Computed values

formula  case  theory  remark  BE(Ta 4f7/2) relative to the Fermi edge with single-line experimental calibration [eV]
uncovered, distorted (100) face of TaN in its cubic phase  surface Ta atom (bonded to H and 5 N; 0.5 Å below the adsorbate-free surface's top heavy atom) beside reacted HI (split into I (on Ta) and H (on Ta)), adsorbate coverage of 0.65 per nm²  RPBE ΔSCF on r²SCAN+rVV10 geometries  its lab check passed, but had no case like this; the thin slab distorts; the surface is metastable, as it has a lower form; the slab is probably too thin, so it may be 0.4 eV off; its calibration, in a metal, may not carry over; other products may be lower  23.66